* TaSi2 [P6222], free-standing 1.07 nm diameter [2-1-10] nanowire, 30 atoms per repeat, as Ta10Si20: RPBE on rescaled r2SCAN geometries (remark: not checked against measurements; partly reconstructed from the ideal cut) energy per atom relative to the bulk crystal at 0 K 0.727 eV atom⁻¹, excess energy normalized by the nominal surface area at 0 K 2.13 J/m^2
* Al3Ir [P63/mmc], free-standing 0.21 nm thick (11-20) film, 1 atomic layer: PBEsol on rescaled r2SCAN geometries (remark: not checked against measurements; partly reconstructed from the ideal cut) energy per atom relative to the bulk crystal at 0 K 1.452 eV atom⁻¹, excess energy normalized by the nominal surface area at 0 K 1.63 J/m^2
* Cu$_{2}$Al$_{3}$ [P-3m1, #164], free-standing wire, 1.09 nm across and running along [0001],, 32 atoms per repeat, as Al19Cu13: DFT (r2SCAN) (remark: not checked against measurements) energy per atom relative to the bulk crystal at 0 K (excess atoms referenced to Cu metal) 0.435 eV atom⁻¹, excess energy normalised by nominal surface area (T = 0 K, extra atoms referred to copper metal) 1.31 J/m^2